First-principles data

| crystal | space group | system | theory | remark | result |
|---|---|---|---|---|---|
| Pb$_5$SnO$_6$ | Pm | atomically thin sheet, 2 ML | rVV10 | doubtful | E$_{vac}$ − E$_{VBM}$ 3.89 eV |
| ZnGeCSe | I2$_1$2$_1$2$_1$ | +3% biaxial strain in the (100) plane, indexed on the ordered cell | PBEsol | - | lattice constant a 4.748 Å; b 5.256 Å; length of lattice vector c 10.92 Å |
| beta-Ga$_2$O$_3$(100) surface | - | t$_{film}$ = 11.9 Å | revPBE | - | E$_{vac}$ − E$_{VBM}$ 6.86 eV |
| Mn3Ga | P63/mmc | (0001) surface, 6.1 Å film | LDA | - | magnetic moment 0.14 μB/atom |
| SiO2 | P1 | N substituting for O (site 1 of 8), 1 in 16 | PBE | - | ΔE$_{sub}$ 5.15 eV |
| Sn$_3$PtSe$_4$S$_4$ | C2/m | - | PBEsol | - | E$_f$ -0.40 eV per atom |
| CaPd$_2$As$_2$(100) surface | I4/mmm | t$_{film}$ = 6.4 Å | r2SCAN | - | mean distance to the closest neighbouring atom 2.582 Å; film thickness t from the outermost nuclear positions 4.710 Å; closest atom–atom distance 2.435 Å |
| orthorhombic ZnGeN2 | Pna21 | (010) surface, 13.0 Å film | PBEsol | - | conduction band minimum below the vacuum level 4.54 eV |
| SnGeBi4Se8 | Cm | sheet, 1 layer | MACE-MPA-0+D3(BJ) (machine-learned potential) | - | E$_f$ -0.36 eV per atom |
| In$_2$Al$_2$S$_5$O | C2 | - | PBEsol | - | ρ 4.303 g/cm³; mean distance to the closest neighbouring atom 2.249 Å; lattice constant a 10.73 Å; b 6.114 Å; length of lattice vector c 6.413 Å; β angle of the conventional unit cell 122.5 deg |
| Rh2SbSe8 | P-1 | - | r2SCAN | doubtful: it includes the strain energy of another functional's geometry | E$_f$ -0.26 eV per atom |
| ThRh$_2$Si$_2$(100) surface | I4/mmm | t$_{film}$ = 8.1 Å | r2SCAN+SOC | doubtful: it includes the strain energy of another functional's geometry | surface energy γ 1.86 J m-2 |
| Ti$_3$Al | P6$_3$/mmc | $\mathrm{Fe_{Al}}$ defect, site fraction 1/6 | LDA | doubtful: the moment doesn't fit the electron count, so bands are partly filled on this k-mesh | calculated energy gap between occupied and unoccupied states 0.000 eV |
| NaLiTaNbO$_6$ | R3 | - | SevenNet-0 (machine-learned potential) | - | elastic constant C$_{44}$ 41.12 GPa; highest zone-center phonon frequency of the computed cell 888.5 cm^-1; enthalpy of mixing ΔH$_{mix}$ from the R3 end members NaLiNb$_2$O$_6$ and NaLiTa$_2$O$_6$ 1.882 meV/atom; ν$_{VRH}$ 0.272; longitudinal sound speed in the polycrystalline material 5.314 km s⁻¹; isotropic aggregate V$_S$ 2.976 km s⁻¹ |
| NaAu$_2$ | I4$_1$/amd | $\mathrm{V_{Au}}^{0}$ defect, biaxial ε$_∥$ = -0.5% on (001), 24 atoms/cell | PBE | - | average outward displacement of the defect's nearest neighbors -0.018 Å; greatest distance moved by any host atom 0.109 Å |
| Ta$_2$NbGe$_3$Si$_3$(001) surface | C2 | t$_{film}$ = 6.7 Å | PBE | - | work function 4.11 eV |